compound	symmetry	system	method	remark	⁵⁵Mn NQCC (eQV_zz/h) [MHz]
wurtzite GaN	P63mc	F on N's site next to Mn on Ga's site, charge +1, spin 5/2, about Cs symmetry, nucleus: Mn with 3 N at 2.02 to 2.03 Å and 1 F at 2.29 Å, part of the defect and with the most spin	r²SCAN on HSE06 geometries	not checked against measurements	110